Computed values

crystal	symmetry	theory	result
Na2Gd2HgO5	P21/m	r²SCAN	density ρ 7.08 g/cc; decomposition energy (negative if stable) 19 meV/atom; cohesive energy per atom 4.93 eV per atom
RbP₃O₈	P1, No. 1	r²SCAN	average volume per atom 19 Å^3/atom